{"compound": "Al7BN8", "space_group": "Cm", "system": "Pd on Al's site, an ordered alloy, on the 4b site with 4 N neighbours at a mean 1.90 Å", "method": "DD-RSH-CAM", "remark": "less sure for a partly filled d or f shell", "(-/0) charge transition level above the VBM [eV]": 2.59, "(-/0) charge transition level below the CBM [eV]": 3.31, "(2-/-) charge transition level above the VBM [eV]": 3.62, "(2-/-) charge transition level below the CBM [eV]": 2.27, "(3-/2-) charge transition level above the VBM [eV]": 4.31, "(3-/2-) charge transition level below the CBM [eV]": 1.59}
{"compound": "alpha-silicon nitride", "system": "Al_{i}", "method": "DD-RSH-CAM", "remark": "a lower state may be missing; an unsure finite-size correction; the carriers may be the host's own; a charge may not be stable; this method missed its lab check", "(5-/3-) charge transition level above the VBM [eV]": 6.61, "(5-/3-) charge transition level below the CBM [eV]": 0.65}
{"compound": "MgO (magnesium oxide)", "space_group": "Fm-3m, cubic", "system": "Ga_{Mg}-N_{O} complex, most favourable atomic arrangement for each defect charge", "method": "DD-r2SCAN", "remark": "the pair may not be bound; not checked against measurements", "(+/2+) charge transition level above the VBM [eV]": 1.37, "dε(+2/+1)/dP, referenced to the VBM [meV/GPa]": -21, "rate of change with pressure of EC − ET for the (+2/+1) level [meV/GPa]": 86}
{"compound": "BiSbTe3", "space_group": "P2/m", "system": "Ru on Sb's site, an ordered alloy", "method": "DFT-HSE06", "remark": "an unsure finite-size correction; spin-orbit coupling matters here, and is left out; less sure for a partly filled d or f shell; this method missed its lab check", "(-/0) charge transition level above the VBM [eV]": 0.07, "(-/0) charge transition level below the CBM [eV]": 0.56}
{"compound": "substitutional Si on the S site in freestanding 1T-PtS2 monolayer", "method": "r2SCAN+rVV10", "remark": "the same atoms are lower as another defect; such values missed their lab check", "(0/+) charge transition level above the VBM [eV]": -0.07, "(0/+) charge transition level below the CBM [eV]": 2.13, "vacuum-referenced (+1/0) charge transition level [eV]": -6.75, "(-/0) charge transition level above the VBM [eV]": 1.66, "(-/0) charge transition level below the CBM [eV]": 0.40, "vacuum-referenced (0/-1) charge transition level [eV]": -5.02}
{"compound": "zircon (ZrSiO4)", "system": "W_{Zr}", "method": "DD-RSH-CAM", "remark": "spin-orbit coupling matters here, and is left out; less sure for a partly filled d or f shell; the carriers may be the host's own; a charge may not be stable", "(-/0) charge transition level above the VBM [eV]": 6.05, "(-/0) charge transition level below the CBM [eV]": 1.94, "(2-/-) charge transition level above the VBM [eV]": 7.47, "(2-/-) charge transition level below the CBM [eV]": 0.53}
{"compound": "InGaZnO4", "space_group": "P2/m", "system": "Al on Ga's site next to interstitial F, with its cations ordered, net spin 1 μB at charge 0 and 0 μB at charge -1", "method": "HISS", "remark": "this method missed its lab check", "(-/0) charge transition level above the VBM [eV]": 1.54, "(-/0) charge transition level below the CBM [eV]": 2.51}
{"compound": "an extra La atom in amorphous Si4O5N2", "system": "mean over cells' lowest sites", "method": "DD-PBE0 on r2SCAN geometries", "remark": "not checked against measurements; a learned potential made the glass", "(+/3+) charge transition level above the VBM [eV]": 2.74}
{"compound": "beta-gallium(III) oxide", "system": "H_{i}-O_{i} complex, total magnetic moment 1 μB for q = +2 and 0 μB for q = +1", "method": "DD-r2SCAN", "remark": "the pair isn't bound at some charges", "(+/2+) charge transition level above the VBM [eV]": 1.54, "(+/2+) charge transition level below the CBM [eV]": 4.01}
{"compound": "ordered Ga0.25Al0.75P", "space_group": "P-43m, cubic", "system": "As_{Al}, alloy with ordered site occupancies", "method": "r2SCAN with HSE06 band edges", "(+/2+) charge transition level above the VBM [eV]": 0.90, "(+/2+) charge transition level below the CBM [eV]": 1.41, "(0/+) charge transition level above the VBM [eV]": 1.42, "(0/+) charge transition level below the CBM [eV]": 0.89}
{"compound": "zinc blende ZnS", "system": "Au_{Zn}, most favourable atomic arrangement for each defect charge", "measured": "ZnS (phase not stated): defect level above the valence band = 1.22 eV (for Au, singly charged activator (acceptor), optical)", "method": "DFT-r2SCAN", "remark": "not checked against measurements", "(-/0) charge transition level above the VBM [eV]": 0.71, "dε(0/-1)/dP, referenced to the VBM [meV/GPa]": -1, "rate of change with pressure of EC − ET for the (0/-1) level [meV/GPa]": 60}
{"compound": "zinc-blende ZnSe", "space_group": "F-43m", "system": "interstitial Pt", "method": "DD-RSH-CAM", "remark": "a lower state may be missing; spin-orbit coupling matters here, and is left out; less sure for a partly filled d or f shell; this method missed its lab check", "(0/2+) charge transition level above the VBM [eV]": 0.82, "(0/2+) charge transition level below the CBM [eV]": 2.26}
{"compound": "In_i in amorphous Zr2Al2O7", "system": "average of the lowest-energy sites of the cells", "method": "HSE06 on r2SCAN geometries", "remark": "not checked against measurements; a learned potential made the glass", "(+/3+) charge transition level above the VBM [eV]": 3.35}
{"compound": "4H-silicon carbide", "system": "V_{Si}-F_{i} complex, quasi-cubic Si site, spin moment 1 μB in charge state -2 and 0 μB in charge state -3", "method": "HISS", "remark": "this method missed its lab check", "(3-/2-) charge transition level above the VBM [eV]": 3.31, "(3-/2-) charge transition level below the CBM [eV]": 0.37}
{"compound": "ordered Hf0.5Zr0.5O2", "space_group": "Pc, monoclinic", "system": "C_{O}, at an O site coordinated by 2 Hf and 2 Zr (mean distance 2.19 Å), magnetic moment 1 μB in charge state -1 and 0 μB in charge state -2", "method": "HISS", "remark": "one charge is never the lowest (negative U); this method missed its lab check", "(2-/-) charge transition level above the VBM [eV]": 3.63, "(2-/-) charge transition level below the CBM [eV]": 2.86}
{"compound": "normal spinel magnesium aluminate", "system": "W_{Al}", "method": "DFT-HSE06", "remark": "spin-orbit coupling matters here, and is left out; less sure for a partly filled d or f shell; the host's gap may be too narrow", "(-/0) charge transition level above the VBM [eV]": 6.69, "(-/0) charge transition level below the CBM [eV]": 0.49}
{"compound": "rhombohedral LAO", "system": "Ca_{La}, total magnetic moment 1 μB for q = 0 and 0 μB for q = -1", "method": "DFT-HSE06", "(-/0) charge transition level above the VBM [eV]": 0.27, "(-/0) charge transition level below the CBM [eV]": 5.20}
{"compound": "alpha-beryllium oxide", "system": "Re_{Be}", "method": "r2SCAN with HSE06 band edges", "remark": "spin-orbit coupling matters here, and is left out; less sure for a partly filled d or f shell; an unsure finite-size correction; the carriers may be the host's own; a charge may not be stable; the host's gap may be too narrow", "(3+/4+) charge transition level above the VBM [eV]": 0.41, "(3+/4+) charge transition level below the CBM [eV]": 9.15}
{"compound": "α-molybdenum ditelluride", "system": "Ru_{i}", "method": "r2SCAN+rVV10 with HSE06 band edges", "remark": "a lower state may be missing; less sure for a partly filled d or f shell; a charge may not be stable", "(0/+) charge transition level above the VBM [eV]": 0.56, "(0/+) charge transition level below the CBM [eV]": 0.63, "(-/0) charge transition level above the VBM [eV]": 0.75, "(-/0) charge transition level below the CBM [eV]": 0.44, "(2-/-) charge transition level above the VBM [eV]": 1.17, "(2-/-) charge transition level below the CBM [eV]": 0.02}
{"compound": "ordered PbZr0.5Ti0.5O3", "space_group": "R3m, rhombohedral", "system": "Ni_{Ti}", "method": "r2SCAN with HSE06 band edges", "remark": "less sure for a partly filled d or f shell; a charge may not be stable; the carriers may be the host's own; the host's gap is unsure; this method missed its lab check", "(4-/2-) charge transition level above the VBM [eV]": 3.61, "(4-/2-) charge transition level below the CBM [eV]": 0.27}
{"compound": "LiNbO3-type lithium tantalate", "system": "C_{i}", "method": "r2SCAN with HSE06 band edges", "remark": "a lower state may be missing; the host's gap is unsure", "(0/4+) charge transition level above the VBM [eV]": 3.85, "(0/4+) charge transition level below the CBM [eV]": 1.58}
{"compound": "zircon-type hafnium silicate", "system": "B_{Si}-Si_{Hf} complex, most favourable atomic arrangement for each defect charge", "method": "DD-r2SCAN", "remark": "the pair may not be bound; its two charges lie on unlike sites or axes; not checked against measurements", "(3-/2-) charge transition level above the VBM [eV]": 7.34, "dε(-2/-3)/dP, referenced to the VBM [meV/GPa]": 53, "rate of change with pressure of EC − ET for the (-2/-3) level [meV/GPa]": -29}
{"compound": "w-aluminum nitride", "system": "K_{Al}, total magnetic moment 1 μB for q = +1 and 0 μB for q = 0", "method": "DD-r2SCAN", "remark": "the spin is unsure; may be a broken-symmetry spin state", "(0/+) charge transition level above the VBM [eV]": 1.73, "(0/+) charge transition level below the CBM [eV]": 4.92}
{"compound": "Si2CN4", "space_group": "Aea2", "system": "interstitial W", "method": "DD-RSH-CAM", "remark": "a lower state may be missing; spin-orbit coupling matters here, and is left out; less sure for a partly filled d or f shell; this method missed its lab check", "(+/2+) charge transition level above the VBM [eV]": 2.15, "(+/2+) charge transition level below the CBM [eV]": 5.31, "(0/+) charge transition level above the VBM [eV]": 3.10, "(0/+) charge transition level below the CBM [eV]": 4.36, "(-/0) charge transition level above the VBM [eV]": 4.96, "(-/0) charge transition level below the CBM [eV]": 2.49}